monoclinic ordered Ge$_{0.75}$Si$_{0.25}$ in P2$_{1}$/m, #11, neutral antisite Si on the Ge sublattice (SiGe) (site 1 of 3), Ge-rich growth conditions, 32-atom supercell, +2% in-plane biaxial strain, (001)-oriented (hexagonal parent {10-10}); GGA-PBEsol; formation energy -0.07 eV
tetragonal ZnFe$_{2}$Hf$_{2}$ in P4/mbm, #127, Cu dopant on a Fe site (CuFe), 1 in every 12 substituted; HSE06 (remark: doubtful: it includes the strain energy of another functional's geometry); substitution energy -0.49 eV